DFT results

Compound; Space group; Case; Functional; Remark; Result
a-In–Ga–Zn–O with cation ratio In:Ga:Zn = 1:2:1; -; "Ga atom (neighbours O at 1.82, 1.88 and 1.94 Å; H at 1.60 Å; nearest metal Zn at 3.15 Å; 1.6 Å from the defect) at an O vacancy holding one H (charge +1; as H on metal; the missing O was bonded to 1 In, 1 Ga and 1 Zn; nearest metals Ga at 1.8 Å, Zn at 2.3 Å, In at 2.6 Å, Ga at 3.2 Å and Zn at 3.3 Å)"; r2SCAN meta-GGA; "not checked against measurements; a learned potential made the glass; without the cell's charged background, about 0.2 eV higher per unit of positive charge; with the core hole its sign may differ"; "initial-state ΔBE(Ga 1s) vs. the Ga mean in the defect-free film 0.36 eV; Ga 1s binding energy shift in the initial-state approximation, relative to the same atom without the defect 0.19 eV"
HfN; Fm-3m, cubic; dissolved Be, chemical-potential range limited by precipitation of the pure elements or by vacancies forming spontaneously, without other compounds as competing phases; PBEsol on r2SCAN geometries; not checked against measurements; "activation energy for interstitial diffusion at equilibrium under Hf-rich conditions, referenced to the most stable site 5.23 eV; activation energy for interstitial diffusion at equilibrium under N-rich conditions, referenced to the most stable site 6.15 eV"
Zn-doped GaP (F-43m, 6.25% of Ga sites substituted, 1.5×10²¹ cm⁻³); -; periodic dopants in charge state q = 0, undoped lattice parameters from r2SCAN, w/o SOC; r2SCAN meta-GGA; not checked against measurements; "distance of the Fermi level below the top of the valence band when as many holes are added to the undoped host's rigid bands 0.335 eV; rigid-band DOS at EF of the host at the same p-type carrier concentration 7.3e+21 per eV per cm³"
clean tantalum (110) surface; -; ordered monolayer of the thiol C11H24OS (R-SH → RS* + ½ H2, R = 11-hydroxyundecyl), molecules packed at 3.72 per nm², 2 to a cell; BEEF-vdW on rev-vdW-DF2 geometries; "this kind of calculation missed its lab check; such changes were mostly too negative"; work function difference (coated minus uncoated) -1.95 eV
wurtzite AlN; P63mc; Ga on Al's site next to Li on Al's site, charge 0, spin 1, about Cs symmetry, nucleus: Al with 4 N at 1.86 to 1.89 Å, 1.89 Å from the atom with the most spin, mean of 2 alike; DD-PBE0 on HSE06 geometries; the sign means little, as η is near 1; ²⁷Al quadrupolar coupling constant 3.87 MHz
Pca2₁ Hf0.5Zr0.5O2 with 12.5% Sc on cation sites, compensated by vacancies on 3.12% of O sites; -; Hf14Zr14Sc4O62 SQS (one configuration), (001) film strained biaxially by 0%, collective polarization reversal with role reversal of polar and spacer layers; DFT (PBEsol); "the same calculation in r2SCAN+rVV10 missed its lab check; real films switch at far lower fields"; "intrinsic coercive field from the maximum slope of the switching path, forward 5.9 MV/cm; Ec (intrinsic, max. path slope, backward) 3.7 MV/cm"
the reaction WOF* → WF* + O* on Si-terminated tetragonal WSi2(112) precovered with 9.6 O per nm²; -; 1.24 nm² cell; RPBE//rev-vdW-DF2; "the surface itself rearranges; the layer rearranges into a lower form than its reference; an adsorbed state may be short-lived; the layer has a lower arrangement that the search missed; the barrier may be too high, as the path starts above the reactants' lowest state; the saddle has no imaginary mode on a rigid slab; the layer rearranges into a higher form than its reference, and a lower one may exist; the search may have missed a lower arrangement of the layer; may include a further rebuilding of the surface; the barrier may be too low, as DFT didn't follow the whole path"; reverse Ea relative to isolated adsorbed products 1.93 eV
HfZrO4; Pc, monoclinic; F substituting for O paired with Ti substituting for Hf, polar orthorhombic phase, Hf and Zr in alternate (001) planes, charge 0, spin 1/2, on the O site with 2 Hf and 1 Zr at a mean 2.11 Å, about C1 symmetry, nucleus: O with 1 Ti at 2.08 Å, 2 Zr at 2.12 to 2.24 Å and 1 Hf at 2.22 Å, 2.08 Å from the atom with the most spin; PBEsol on HSE06 geometries; -; "¹⁷O isotropic hyperfine coupling constant 2.47 MHz; axial component of the ¹⁷O hyperfine tensor, (A∥ − A_iso)/2 -1.49 MHz; quadrupolar coupling constant χ of oxygen-17 -1.12 MHz; ∫(ρ↑ − ρ↓) dV over the atom's Voronoi cell 0.004 electrons"
amorphous SnO2; -; reaction Sn-O + HBr → Sn-Br + H-O of one molecule with one Sn-O bond, at one 2.04 Å bond picked for a low transition state, with the attacked Sn bonded to 6 O, and the leaving O to 3 Sn at angles of 100° and 121° to the bond; r2SCAN+rVV10; "a learned potential made the glass; other bonds change too; the molecule splits at another bond first; the attacked bond doesn't fully break"; zero-point vibrational energy correction to the reaction energy (isolated molecule and bare glass as reactants) 0.14 eV
the reaction HCHO* → HCO* + H* on Mo(110) precovered with 2.3 acac per nm²; -; 1.75 nm² cell, acac: acetylacetonate; RPBE//rev-vdW-DF2; the layer has a lower arrangement that the search missed; reaction barrier measured from the adsorbed reactant 0.09 eV
WN; Pm-3m; Pt on N's site; r2SCAN meta-GGA; -; "q_Bader(Pt) -0.64 e; Pt magnetic moment 0 Bohr magnetons; relaxation volume ΔV_rel 11.0 Å^3; d_min(Pt-N) 2.37 angstrom; d_min(Pt-W) 2.52 angstrom"
acetylacetone (enol) adsorbed on bare monoclinic ZrO2(001); -; coverage 0.93 per nm², reacted: split into C5H7O2 (on Zr) and H (on O), 1 O-H bond opened; r2SCAN+rVV10; "the surface is metastable, as it has a lower form; other products may be lower"; adsorption energy of the reacted state relative to the gas-phase molecule (negative if exothermic) -3.92 eV
gaseous CrCp(CO)2; -; name: dicarbonyl(cyclopentadienyl)chromium; ωB97M-V//ωB97X-D3(BJ); "not checked against measurements; a ground state's spin is unsure; spin-contaminated"; adiabatic electron affinity EA_ad 0.93 eV
gaseous GaC9H22NO2, the monomer of Ga2(C7H16NO2)2(Me)4 (C7H16NO2 has SMILES COCCNCC(C)(C)[O-]); -; from the crystal, s.g. P-1, 2 f.u./primitive cell, hypothetical packing copied from the Al compound; rev-vdW-DF2; -; total dipole moment μ_tot 6.05 D
corundum (Al2O3); -; Zn substituting for Al paired with Zn substituting for Al, charge -1, spin 1/2, about C1 symmetry, nucleus: Zn with 6 O at 1.92 to 2.16 Å, part of the defect, 2.08 Å from the atom with the most spin; PBEsol on HSE06 geometries; "HSE06, which gave the structure, may spread the hole too far; the isotropic part lacks core polarization"; "⁶⁷Zn isotropic hyperfine interaction A_iso -18.4 MHz; ⁶⁷Zn anisotropic hyperfine constant b (A∥ = a + 2b) 10.7 MHz"
V_Al near the SiO2/Al0.25Ga0.75N interface on the polar faces of Al0.25Ga0.75N; -; depth 5.8 Å into Al0.25Ga0.75N from interface 1 (metal-face Al0.25Ga0.75N(0001)/SiO2 interface), bonded to 4 N; HSE06 hybrid DFT; "one site in one model; this method missed its lab check"; Fermi contact coupling of 14N at the atom carrying the most spin, charge state -1 18.3 MHz
NiSi2; Fm-3m, cubic; migration of the Zn interstitial; RPBE on r2SCAN geometries; not checked against measurements; "migration barrier in all three dimensions 1.03 eV; transition-state solution energy of Zn, highest saddle, vs. elemental bulk Zn 4.23 eV"
Ta adatom on Ir(100); -; -; transition-state theory on r2SCAN+rVV10; this method missed its lab check on barriers; "k_hop per path along the easiest direction (T = 25 °C) 2.7e-15 s⁻¹; k_hop per path along the easiest direction (T = 100 °C) 7e-10 s⁻¹; k_hop per path along the easiest direction (T = 250 °C) 0.0010 s⁻¹; k_hop per path along the easiest direction (T = 400 °C) 2.7 s⁻¹"
TiB2; P6/mmm, hexagonal; vacancy-mediated La diffusion, substitutional on the Ti site, paired with V_Ti; r2SCAN meta-GGA; "not checked against measurements; activation energies built on it missed their lab check"; "activation energy for migration within the (001) plane 5.81 eV; upper-bound activation energy for migration in three dimensions 8.27 eV; highest saddle-point energy for solute jumps, relative to the most stable solute–vacancy pair 2.26 eV"
WC; P-6m2, hexagonal; vacancy-mediated Ti diffusion, substitutional on the W site, paired with a W vacancy, chemical potentials limited by the elemental phases or spontaneous vacancy formation, competing compounds neglected; r2SCAN meta-GGA; "this method missed its lab check; may not be converged with the cell's size; diffusion in real samples may be far faster"; "W-rich activation energy for diffusion via equilibrium vacancies 9.96 eV; C-rich activation energy for diffusion via equilibrium vacancies 9.50 eV"
pseudomorphic Al0.25Ga0.75N on GaN(0001); -; "Ga atom (bonded to 3 N at 1.94 Å; 2.0 Å from the defect's centre; 6.1 Å into the Al0.25Ga0.75N from the interface at the N face (000-1) of GaN) at an N vacancy (charge +1; 6.1 Å into the Al0.25Ga0.75N from the interface at the Ga face (0001) of GaN) in a stack"; HSE06 ΔSCF; "atoms' shifts narrowly missed their lab check; one small model of the interface; the alloy is an ordered stand-in; includes this model's interface dipole"; Ga 2p BE shift (reference: mean line position inside defect-free GaN) 0.66 eV
amorphous InGaO_x (In/Ga = 2/1); -; "Ga atom (bonded to 4 O; 3.08 Å from the defect) at interstitial H (charge +1; as a hydroxyl; nearest metals In at 2.4 Å, In at 2.4 Å, In at 3.0 Å, Ga at 3.1 Å and Ga at 3.1 Å)"; LAK on r2SCAN geometries; "such values missed their lab check; a learned potential made the glass"; C_Q(⁷¹Ga) 7.3 MHz
a-In–Ga–Zn–O with cation ratio In:Ga:Zn = 3:2:1; -; "O atom (bonded to 3 Ga; to 1 In and 2 Ga without the defect; 1.60 Å from the defect) at interstitial H (charge -1; as a hydroxyl; nearest metals Ga at 2.4 Å, In at 2.7 Å, Ga at 2.8 Å, Ga at 3.0 Å and Ga at 3.0 Å)"; r2SCAN meta-GGA; "such values missed their lab check; a learned potential made the glass; metals trap two of the electrons, and in HSE06 such forms are almost never as stable as charge +1"; "¹⁷O C_Q -3.17 MHz; quadrupolar asymmetry 0.31"
a shorted capacitor of polar (Pca21) ZrO2 (001) between B-ended TiB2(0001) electrodes; -; 8 cation planes thick, AlB2-type TiB2 strained to fit the film, abrupt single-domain model, polarization counted from cubic fluorite; TASK on r2SCAN+rVV10 geometries; "the same calculation in r2SCAN+rVV10 missed its lab check; includes any change in the interface's bonding"; n-type SBH difference between polarization states (away from minus toward the electrode) -0.76 eV
hexagonal GaN; -; Au substituting for Ga, charge -1, spin 1/2, about C3v symmetry, nucleus: N with 3 Ga at 1.88 to 1.90 Å and 1 Au at 2.22 Å, 2.22 Å from the atom with the most spin, mean of 3 alike; r2SCAN on HSE06 geometries; in a test radical the isotropic part was over 25% off the all-electron value; "isotropic part of the nitrogen-14 hyperfine tensor 4.83 MHz; ¹⁴N anisotropic hyperfine constant b (A∥ = a + 2b) 3.29 MHz"
4H-SiC; -; Cl substituting for C paired with vanadium substituting for Si, 4H polytype, charge +1, spin 3/2, on the quasi-cubic site of C and the quasi-cubic site of Si, about Cs symmetry, nucleus: C with 4 Si at 1.86 to 1.89 Å, 6.65 Å from the atom with the most spin, mean of 2 alike; r2SCAN on HSE06 geometries; -; ∫(ρ↑ − ρ↓) dV over the atom's Voronoi cell 0.016 electrons
alpha-quartz SiO2; -; Mg substituting for Si paired with the Li interstitial, net spin moment: 2 μB for charge +1, 1 μB for charge 0; HSE06 hybrid DFT; "the spin is unsure; such values missed their lab check"; FWHM at 0 K of the luminescence from electron capture by a centre of charge +1 0.55 eV
S-doped BP (F-43m, 6.25% of P sites substituted, 2.7×10²¹ cm⁻³); -; periodic dopants in charge state q = 0, undoped lattice parameters from r2SCAN, w/o SOC; TASK on r2SCAN geometries; not checked against measurements; "doped-to-undoped band velocity ratio at the Fermi surface, corrected for supercell band folding 0.98; unfolded-band spectral weight at kF 94 %; S band character at EF 7.0 %; replaced-atom character of the undoped band at the Fermi surface 3.9 %"
amorphous GaZnO_x (Ga/Zn = 5/1); -; "Ga atom (neighbours O at 1.84, 1.84 and 1.86 Å; H at 1.62 Å; nearest metal Ga at 3.05 Å; 1.62 Å from the defect) at an O vacancy with one H 2.2 Å away (charge -1; as H on metal; the missing O was bonded to 2 Ga and 1 Zn; the metals nearest to the vacant site are Ga at 1.6 Å, Ga at 1.7 Å, Zn at 2.4 Å, Ga at 3.0 Å and Ga at 3.1 Å)"; r2SCAN meta-GGA; "such values missed their lab check; a learned potential made the glass; metals trap two of the electrons; the sign means little, as η is near 1"; "C_Q(⁷¹Ga) -6.1 MHz; quadrupolar asymmetry 0.93"
cubic Y2O3; Ia-3; interstitial Mn, in the lowest form on its migration path; HSE06 hybrid DFT; "a rival form or path lies close; the supercell may bias an open shell's anisotropy; not checked against measurements"; "lowest principal value of the defect elastic dipole, q = +2, Fermi energy at the valence-band maximum (expansion positive) 9.4 eV; middle principal elastic dipole moment at charge +2, Fermi level at VBM (sign convention: positive expands the crystal) 11.3 eV; highest elastic dipole principal value for the defect with charge +2, Fermi level at the top of the valence band (expansion positive) 13.7 eV"
ferroelectric LiTaO3; R3c; Nb on Li's site; DD-RSH-CAM; -; "E_ZPL (hole capture, initial charge +3) 4.41 eV; lattice reorganization energy λ (h⁺ capture, initial q = +3) 1.31 eV; mean phonon energy Eph for capture of a hole by the +3 charge state 76 meV; Huang–Rhys factor (lower bound) for hole capture in the +3 charge state 17.4; classical barrier for nonradiative hole capture in charge state +3 1.83 eV; vertical emission energy for radiative hole capture by the +3 state 3.10 eV"
a Si dangling bond (backed by three O) with added O near the interface of SiO2 on Si0.75Ge0.25(110) strained to Si; -; 4.3 Å into the amorphous SiO2 from interface 2; TASK; "one site in one model; shallow levels aren't counted; a lower structure may be missing"; sole stable charge state within the Si0.75Ge0.25 band gap -1 e